Calculated properties

* gas-phase reaction CoOF₂⁻ → CoOF + F⁻: ωB97M-V//ωB97X-D3(BJ) (remark: not checked against measurements) D(0 K) 3.65 eV
* the gas-phase dissociation ReO3F⁻ → ReO3 + F⁻: ωB97M-V//ωB97X-D3(BJ) (remark: not checked against measurements) D(0 K) 3.95 eV
* the gas-phase dissociation SiHFBrI⁻ → SiHFI + Br⁻: ωB97M-V//ωB97X-D3(BJ) (remark: not checked against measurements) D(0 K) 1.67 eV
* gas-phase dissociation IrMeCl3⁻ → IrMeCl2⁻ + Cl: ωB97M-V//ωB97X-D3(BJ) (remark: not checked against measurements; a ground state's spin is unsure) D(0 K) 2.99 eV